We ran DD-PBE0 on nitrogen incorporated in place of oxygen in the amorphous InGaZnO<sub>4</sub> network (at an O site originally bonded to Ga at 1.93 Å, Zn at 1.95 Å, Ga at 1.97 Å) (remark: a learned potential made the glass; not checked against measurements, and a related check on crystals missed; a single hole may be bound too weakly; one site in one model; includes a lasting rearrangement of the glass) and found that its effective electron correlation energy (U) is 0.67 eV.

When an N atom (in F2N; bonded to 2 F, and to C of the surface) of reacted NF3 (split into CH3F2N (with CH3 from the slab, with no bond to the surface) and F (on Si)) on (101) face of alpha-cristobalite SiO<sub>2</sub> with 2.4 O-bound trimethylsilyl groups and 2.4 OH groups per square nanometre (coverage 0.61 per nm²) is calculated with r²SCAN+rVV10 (remark: one of several forms of this termination; other products may be lower), the r(N-F) is 1.42 angstrom, the N–C bond length to the surface is 1.45 angstrom and the vertical offset Δz from the highest non-H atom of the pre-adsorption surface is -0.2 angstrom.

We ran GGA-PBEsol on HfO<sub>2</sub>:Sr (3.12 cat%) in the monoclinic P21/c phase with compensating V_O on 1.56% of sites (clamped to the polar phase's (111) plane at -1% biaxial strain, in its own lowest orientation, one quasi-random Hf31SrO63 cell) (remark: not checked against measurements; the monoclinic phase is strongly distorted) and found that its energy relative to the polar orthorhombic Pca2_1 film is 28.7 meV per formula unit.

When atomic Cl adsorbed on hydroxylated α-Al2O3(0001), with 15.3 bridging OH per nm² (coverage 0.73 per nm²) is calculated with r²SCAN+rVV10, the shortest bond length between an Cl atom of the adsorbate and an O atom of the surface is 2.36 angstrom and the minimum H-bond length, surface O-H···Cl (H···acceptor distance) is 2.44 angstrom.

We ran ωB97M-V//ωB97X-D3(BJ) on the protolysis reaction Al(CH<sub>3</sub>)<sub>3</sub>(g) + CH<sub>3</sub>CH(CH<sub>3</sub>)OH(g) → Al(CH<sub>3</sub>CH(CH<sub>3</sub>)O)(CH<sub>3</sub>)<sub>2</sub>(g) + CH<sub>4</sub>(g) and found that its H(products) − H(reactants) at 298 K is -146.7 kJ/mol, its reaction Gibbs energy Δ<sub>r</sub>G at 100 °C and 1 bar is -137.3 kJ/mol, its reaction Gibbs energy Δ<sub>r</sub>G at 200 °C and 1 bar is -134.0 kJ/mol, its reaction Gibbs energy Δ<sub>r</sub>G at 300 °C and 1 bar is -130.5 kJ/mol and its reaction Gibbs energy Δ<sub>r</sub>G at 400 °C and 1 bar is -126.9 kJ/mol.

When the gas-phase dissociation MnMe2⁻ → MnMe + CH3⁻ is calculated with ωB97M-V//ωB97X-D3(BJ) (remark: not checked against measurements; a ground state's spin is unsure), the ΔE of dissociation at 0 K is 3.39 eV.

We ran r²SCAN+rVV10 on TiCl4 adsorbed on a full inhibitor layer of bis(dimethylamino)dimethylsilane (bound by SiMe2(NMe2)2 + H* → SiC4H12N* + C2H7N; 2.0 per nm²) on amorphous TiO<sub>2</sub> film surface with an areal OH density of 4.1/nm² (1.46 nm² cell) (remark: not checked against measurements; one patch of a glass that a learned potential made) and found that its ΔE<sub>ads</sub> for the molecularly adsorbed state (negative = stable) is -0.58 eV.

We ran harmonic transition-state theory on optB88-vdW//rev-vdW-DF2 on the reaction Al(C2H5)2(EtCp)* → Al(C2H5)(EtCp)* + C2H5* on Al/Ni-terminated NiAl(110) (remark: the same calculation in rev-vdW-DF2 missed its lab check on barriers; a bond is so stretched that an adsorbate may be little more than its pieces; the path may not begin at the reactant's pose) and found that its log10 k<sub>fwd</sub> (s⁻¹) at 200 °C is 11.4, its log10 k<sub>fwd</sub> (s⁻¹) at 300 °C is 11.6 and its log10 k<sub>fwd</sub> (s⁻¹) at 400 °C is 11.7.

We ran r²SCAN+rVV10 on Hf<sub>0.5</sub>Zr<sub>0.5</sub>O<sub>2</sub> (polar orthorhombic, No. 29) doped with Al and Ta on 6.25% and 6.25% of the cation sites respectively ((001) film at -2% biaxial strain, one quasi-random Hf14Zr14Al2Ta2O64 cell) and found that its Q<sub>Bader</sub>(Al), mean is 2.60 e, its Q<sub>Bader</sub>(Hf), mean is 2.72 e, its Q<sub>Bader</sub>(Zr), mean is 2.69 e, its Q<sub>Bader</sub>(Ta), mean is 3.04 e and its Q<sub>Bader</sub>(O), mean is -1.36 e.

When orthorhombic RuB<sub>2</sub> (r2SCAN structure, axes a < c < b) is calculated with r²SCAN, the mean Fermi velocity v<sub>F</sub> is 5.34 ×10⁵ m/s.

We ran r²SCAN with HSE06 band edges on a scandium atom occupying a germanium lattice site in GeSi<sub>3</sub> [P-4m2] (an ordered alloy) (remark: less sure for a partly filled d or f shell; a charge may not be stable; this method missed its lab check) and found that its (+/0) charge transition level above the VBM is 0.18 eV, its donor ionization energy (+/0) is 0.75 eV, its acceptor ionization energy (0/−) is 0.35 eV and its (0/−) charge transition level below the CBM is 0.57 eV.

When hexagonal PdTe is calculated with r²SCAN + Boltzmann transport with electron-phonon scattering (remark: this method missed its lab check; may not be converged), the phonon-limited electrical resistivity along a at 295 K is 35.3 μΩ-cm, the electron-phonon resistivity at 295 K along [001] is 22.7 μΩ-cm, the phonon-limited electrical resistivity at 295 K from the direction-averaged conductivity is 29.8 μΩ-cm and the λ<sub>mfp</sub> at 295 K, from ρλ/ρ<sub>e</sub>-ph is 3.75 nm.